DFT results

| Compound | Symmetry | Theory | K0 [GPa] | expt. |
|---|---|---|---|---|
| Pd6In2B | Fm-3m | DFT-r2SCAN | 162 | - |
| fcc titanium | - | DFT-PBEsol | 114 | Ti (hcp, P63/mmc): bulk modulus = 110 GPa |